We ran scalar-relativistic r²SCAN on the B + Ca system (two neutral atoms in free space) (lowest electronic state found, head-on collision, by centre-of-mass energy) (remark: not checked against measurements) and found that its distance of closest approach r$_0$ at E = 1000 eV is 0.302 Å and its distance of closest approach r$_0$ at E = 3000 eV is 0.1757 Å.
When the C + Ne system (two neutral atoms in free space) (lowest electronic state found, head-on collision, by centre-of-mass energy) is calculated with scalar-relativistic PBE0 (remark: not checked against measurements), the distance of closest approach r$_0$ at E = 1 eV is 1.620 Å, the distance of closest approach r$_0$ at E = 3 eV is 1.325 Å, the distance of closest approach r$_0$ at E = 10 eV is 1.025 Å, the distance of closest approach r$_0$ at E = 30 eV is 0.804 Å, the distance of closest approach r$_0$ at E = 100 eV is 0.593 Å and the distance of closest approach r$_0$ at E = 300 eV is 0.4194 Å.
When the Re + Au system (two neutral atoms in free space) (lowest electronic state found, head-on collision, by centre-of-mass energy) is calculated with scalar-relativistic CCSD(T) (remark: not checked against measurements; lacks spin-orbit coupling, which matters here; less sure, as one determinant describes the pair poorly), the distance of closest approach r$_0$ at E = 3 eV is 1.958 Å and the distance of closest approach r$_0$ at E = 10 eV is 1.761 Å.
When an isolated pair of neutral N and Tl atoms (lowest electronic state found, head-on collision, by centre-of-mass energy) is calculated with scalar-relativistic CCSD(T) (remark: not checked against measurements), the distance of closest approach r$_0$ at E = 300 eV is 0.693 Å, the distance of closest approach r$_0$ at E = 1000 eV is 0.4834 Å and the distance of closest approach r$_0$ at E = 3000 eV is 0.3229 Å.
We ran scalar-relativistic MP2 on an isolated pair of neutral Ru and Xe atoms (lowest electronic state found, head-on collision, by centre-of-mass energy) (remark: not checked against measurements; less sure, as one determinant describes the pair poorly) and found that its distance of closest approach r$_0$ at E = 1000 eV is 0.718 Å.
When an isolated pair of neutral Mg and Se atoms (lowest electronic state found, head-on collision, by centre-of-mass energy) is calculated with scalar-relativistic r²SCAN (remark: not checked against measurements), the distance of closest approach r$_0$ at E = 1000 eV is 0.4677 Å and the distance of closest approach r$_0$ at E = 3000 eV is 0.3087 Å.
When a pair of neutral Pt atoms in vacuum (lowest electronic state found, head-on collision, by centre-of-mass energy) is calculated with scalar-relativistic LDA (remark: not checked against measurements), the distance of closest approach r$_0$ at E = 300 eV is 1.016 Å, the distance of closest approach r$_0$ at E = 1000 eV is 0.781 Å and the distance of closest approach r$_0$ at E = 3000 eV is 0.591 Å.
We ran scalar-relativistic Hartree-Fock on the Al + Ru system (two neutral atoms in free space) (lowest electronic state found, head-on collision, by centre-of-mass energy) (remark: not checked against measurements) and found that its distance of closest approach r$_0$ at E = 1000 eV is 0.515 Å and its distance of closest approach r$_0$ at E = 3000 eV is 0.3452 Å.
We ran scalar-relativistic ωB97M-V on the Ar + Tc system (two neutral atoms in free space) (lowest electronic state found, head-on collision, by centre-of-mass energy) (remark: not checked against measurements) and found that its distance of closest approach r$_0$ at E = 1 eV is 2.300 Å, its distance of closest approach r$_0$ at E = 3 eV is 1.951 Å, its distance of closest approach r$_0$ at E = 10 eV is 1.625 Å, its distance of closest approach r$_0$ at E = 30 eV is 1.340 Å, its distance of closest approach r$_0$ at E = 100 eV is 1.040 Å and its distance of closest approach r$_0$ at E = 300 eV is 0.805 Å.
We ran scalar-relativistic PBE0 on the Fe + Ru system (two neutral atoms in free space) (lowest electronic state found, head-on collision, by centre-of-mass energy) (remark: not checked against measurements) and found that its distance of closest approach r$_0$ at E = 1000 eV is 0.599 Å and its distance of closest approach r$_0$ at E = 3000 eV is 0.4211 Å.
When the Ga + Zr system (two neutral atoms in free space) (lowest electronic state found, head-on collision, by centre-of-mass energy) is calculated with scalar-relativistic r²SCAN (remark: not checked against measurements; r2SCAN's free Zr atom has a configuration that isn't the lowest in CCSD(T)), the distance of closest approach r$_0$ at E = 1 eV is 1.982 Å, the distance of closest approach r$_0$ at E = 3 eV is 1.847 Å, the distance of closest approach r$_0$ at E = 10 eV is 1.618 Å, the distance of closest approach r$_0$ at E = 30 eV is 1.363 Å and the distance of closest approach r$_0$ at E = 100 eV is 1.078 Å.
When the Cl + Nb system (two neutral atoms in free space) (lowest electronic state found, head-on collision, by centre-of-mass energy) is calculated with scalar-relativistic r²SCAN (remark: not checked against measurements), the distance of closest approach r$_0$ at E = 1000 eV is 0.544 Å and the distance of closest approach r$_0$ at E = 3000 eV is 0.3717 Å.
When an isolated pair of neutral H and Ge atoms (lowest electronic state found, head-on collision, by centre-of-mass energy) is calculated with scalar-relativistic PBE0 (remark: not checked against measurements), the distance of closest approach r$_0$ at E = 1 eV is 1.091 Å, the distance of closest approach r$_0$ at E = 3 eV is 1.018 Å, the distance of closest approach r$_0$ at E = 10 eV is 0.867 Å, the distance of closest approach r$_0$ at E = 30 eV is 0.672 Å, the distance of closest approach r$_0$ at E = 100 eV is 0.444 Å and the distance of closest approach r$_0$ at E = 300 eV is 0.2886 Å.
When a pair of neutral Al atoms in vacuum (lowest electronic state found, head-on collision, by centre-of-mass energy) is calculated with scalar-relativistic r²SCAN (remark: not checked against measurements), the distance of closest approach r$_0$ at E = 1 eV is 1.850 Å, the distance of closest approach r$_0$ at E = 3 eV is 1.718 Å, the distance of closest approach r$_0$ at E = 10 eV is 1.461 Å, the distance of closest approach r$_0$ at E = 30 eV is 1.129 Å, the distance of closest approach r$_0$ at E = 100 eV is 0.811 Å and the distance of closest approach r$_0$ at E = 300 eV is 0.594 Å.
We ran scalar-relativistic MP2 on the O + Bi system (two neutral atoms in free space) (lowest electronic state found, head-on collision, by centre-of-mass energy) (remark: not checked against measurements; lacks spin-orbit coupling, which matters here) and found that its distance of closest approach r$_0$ at E = 1 eV is 1.524 Å, its distance of closest approach r$_0$ at E = 3 eV is 1.474 Å, its distance of closest approach r$_0$ at E = 10 eV is 1.362 Å, its distance of closest approach r$_0$ at E = 30 eV is 1.198 Å and its distance of closest approach r$_0$ at E = 100 eV is 0.962 Å.
When the Be + Tc system (two neutral atoms in free space) (lowest electronic state found, head-on collision, by centre-of-mass energy) is calculated with scalar-relativistic ωB97M-V (remark: not checked against measurements), the distance of closest approach r$_0$ at E = 1000 eV is 0.3539 Å and the distance of closest approach r$_0$ at E = 3000 eV is 0.2133 Å.
When the Cl + Bi system (two neutral atoms in free space) (lowest electronic state found, head-on collision, by centre-of-mass energy) is calculated with scalar-relativistic r²SCAN (remark: not checked against measurements), the distance of closest approach r$_0$ at E = 300 eV is 0.876 Å, the distance of closest approach r$_0$ at E = 1000 eV is 0.629 Å and the distance of closest approach r$_0$ at E = 3000 eV is 0.4376 Å.
When the C + Rh system (two neutral atoms in free space) (lowest electronic state found, head-on collision, by centre-of-mass energy) is calculated with scalar-relativistic LDA (remark: not checked against measurements), the distance of closest approach r$_0$ at E = 1000 eV is 0.4045 Å and the distance of closest approach r$_0$ at E = 3000 eV is 0.2614 Å.
We ran scalar-relativistic Hartree-Fock on the O + Ga system (two neutral atoms in free space) (lowest electronic state found, head-on collision, by centre-of-mass energy) (remark: not checked against measurements) and found that its distance of closest approach r$_0$ at E = 1000 eV is 0.394 Å and its distance of closest approach r$_0$ at E = 3000 eV is 0.2505 Å.
We ran scalar-relativistic Hartree-Fock on the Ga + Tl system (two neutral atoms in free space) (lowest electronic state found, head-on collision, by centre-of-mass energy) (remark: not checked against measurements) and found that its distance of closest approach r$_0$ at E = 300 eV is 0.927 Å, its distance of closest approach r$_0$ at E = 1000 eV is 0.681 Å and its distance of closest approach r$_0$ at E = 3000 eV is 0.502 Å.
We ran scalar-relativistic r²SCAN on an isolated pair of neutral S and Ru atoms (lowest electronic state found, head-on collision, by centre-of-mass energy) (remark: not checked against measurements) and found that its distance of closest approach r$_0$ at E = 1 eV is 1.610 Å, its distance of closest approach r$_0$ at E = 3 eV is 1.551 Å, its distance of closest approach r$_0$ at E = 10 eV is 1.419 Å, its distance of closest approach r$_0$ at E = 30 eV is 1.238 Å, its distance of closest approach r$_0$ at E = 100 eV is 1.002 Å and its distance of closest approach r$_0$ at E = 300 eV is 0.784 Å.
We ran scalar-relativistic PBE0 on an isolated pair of neutral Mn and La atoms (lowest electronic state found, head-on collision, by centre-of-mass energy) (remark: not checked against measurements) and found that its distance of closest approach r$_0$ at E = 1000 eV is 0.619 Å and its distance of closest approach r$_0$ at E = 3000 eV is 0.4453 Å.
We ran scalar-relativistic LDA on the Cl + Ti system (two neutral atoms in free space) (lowest electronic state found, head-on collision, by centre-of-mass energy) (remark: not checked against measurements) and found that its distance of closest approach r$_0$ at E = 1 eV is 1.571 Å, its distance of closest approach r$_0$ at E = 3 eV is 1.518 Å, its distance of closest approach r$_0$ at E = 10 eV is 1.388 Å, its distance of closest approach r$_0$ at E = 30 eV is 1.192 Å, its distance of closest approach r$_0$ at E = 100 eV is 0.924 Å and its distance of closest approach r$_0$ at E = 300 eV is 0.704 Å.
When the V + Lu system (two neutral atoms in free space) (lowest electronic state found, head-on collision, by centre-of-mass energy) is calculated with scalar-relativistic r²SCAN (remark: not checked against measurements; r2SCAN's free V atom has a configuration that isn't the lowest in CCSD(T)), the distance of closest approach r$_0$ at E = 1 eV is 1.827 Å, the distance of closest approach r$_0$ at E = 3 eV is 1.693 Å, the distance of closest approach r$_0$ at E = 10 eV is 1.494 Å, the distance of closest approach r$_0$ at E = 30 eV is 1.288 Å and the distance of closest approach r$_0$ at E = 100 eV is 1.040 Å.
When the Si + As system (two neutral atoms in free space) (lowest electronic state found, head-on collision, by centre-of-mass energy) is calculated with scalar-relativistic PBE0 (remark: not checked against measurements), the distance of closest approach r$_0$ at E = 1 eV is 1.639 Å, the distance of closest approach r$_0$ at E = 3 eV is 1.572 Å, the distance of closest approach r$_0$ at E = 10 eV is 1.426 Å, the distance of closest approach r$_0$ at E = 30 eV is 1.215 Å, the distance of closest approach r$_0$ at E = 100 eV is 0.931 Å and the distance of closest approach r$_0$ at E = 300 eV is 0.702 Å.
When an isolated pair of neutral Sc and Re atoms (lowest electronic state found, head-on collision, by centre-of-mass energy) is calculated with scalar-relativistic LDA (remark: not checked against measurements; lacks spin-orbit coupling, which matters here), the distance of closest approach r$_0$ at E = 1 eV is 1.583 Å, the distance of closest approach r$_0$ at E = 3 eV is 1.531 Å, the distance of closest approach r$_0$ at E = 10 eV is 1.419 Å, the distance of closest approach r$_0$ at E = 30 eV is 1.262 Å and the distance of closest approach r$_0$ at E = 100 eV is 1.045 Å.
When an isolated pair of neutral He and Li atoms (lowest electronic state found, head-on collision, by centre-of-mass energy) is calculated with scalar-relativistic PBE0 (remark: not checked against measurements), the distance of closest approach r$_0$ at E = 1000 eV is 0.0641 Å.
We ran scalar-relativistic LDA on the Zn + Nb system (two neutral atoms in free space) (lowest electronic state found, head-on collision, by centre-of-mass energy) (remark: not checked against measurements) and found that its distance of closest approach r$_0$ at E = 1 eV is 1.972 Å, its distance of closest approach r$_0$ at E = 3 eV is 1.825 Å, its distance of closest approach r$_0$ at E = 10 eV is 1.586 Å, its distance of closest approach r$_0$ at E = 30 eV is 1.330 Å, its distance of closest approach r$_0$ at E = 100 eV is 1.055 Å and its distance of closest approach r$_0$ at E = 300 eV is 0.820 Å.
We ran scalar-relativistic LDA on the B + Rh system (two neutral atoms in free space) (lowest electronic state found, head-on collision, by centre-of-mass energy) (remark: not checked against measurements) and found that its distance of closest approach r$_0$ at E = 1000 eV is 0.3817 Å and its distance of closest approach r$_0$ at E = 3000 eV is 0.2425 Å.
When the Li + Zn system (two neutral atoms in free space) (lowest electronic state found, head-on collision, by centre-of-mass energy) is calculated with scalar-relativistic r²SCAN (remark: not checked against measurements), the distance of closest approach r$_0$ at E = 1000 eV is 0.266 Å and the distance of closest approach r$_0$ at E = 3000 eV is 0.1576 Å.
We ran scalar-relativistic Hartree-Fock on an isolated pair of neutral Ag and W atoms (lowest electronic state found, head-on collision, by centre-of-mass energy) (remark: not checked against measurements) and found that its distance of closest approach r$_0$ at E = 300 eV is 0.964 Å, its distance of closest approach r$_0$ at E = 1000 eV is 0.730 Å and its distance of closest approach r$_0$ at E = 3000 eV is 0.537 Å.
We ran scalar-relativistic ωB97M-V on the Tc + Pd system (two neutral atoms in free space) (lowest electronic state found, head-on collision, by centre-of-mass energy) (remark: not checked against measurements) and found that its distance of closest approach r$_0$ at E = 1 eV is 1.913 Å, its distance of closest approach r$_0$ at E = 3 eV is 1.815 Å, its distance of closest approach r$_0$ at E = 10 eV is 1.615 Å, its distance of closest approach r$_0$ at E = 30 eV is 1.384 Å, its distance of closest approach r$_0$ at E = 100 eV is 1.136 Å and its distance of closest approach r$_0$ at E = 300 eV is 0.915 Å.